DFT results

| Compound | Space group | Case | Method | Result |
|---|---|---|---|---|
| Nb2C | P-3m1 | (11-20) surface, 6.3 Å film | DFT (PBE) | ⟨d$_{NN}$⟩ 2.111 angstrom; film thickness (nucleus to nucleus) 4.566 angstrom; shortest interatomic distance 2.072 angstrom |
| cubic Laves phase SrPt$_2$ | - | neutral Sr monovacancy (VSr), 24-atom cell | DFT (PBE) | average DOS within approximately ±0.4 eV of the Fermi level 0.515 states/eV per atom |
| PdNiGe2 | Pmn21 | (100) surface, 3.5 Å film | DFT-LDA | workfunction 5.0 eV |
| ordered BiSbSe$_{0.25}$S$_{0.25}$Te$_{2.5}$ | P1, No. 1 | - | PBEsol+D3(BJ) | volume 31 Å³ per atom |